Calculated properties

Q: What does HSE06 hybrid DFT give for a Ca–Si defect pair (CaZr–SiZr) in monoclinic O2Zr (charge -1, spin 1/2, about C1 symmetry, nucleus: Zr with 7 O at 2.07 to 2.28 Å, 2.18 Å from the atom with the most spin) (remark: this charge is never the stable one)?
A: The quadrupole coupling eQVzz/h of ⁹¹Zr is 13.8 MHz, the field-gradient asymmetry η is 0.59, the net spin on the atom (in its Voronoi cell) is -0.001 electrons, the net s spin on the atom (in its PAW sphere) is -0.001 electrons and the net d spin on the atom (in its PAW sphere) is -0.002 electrons.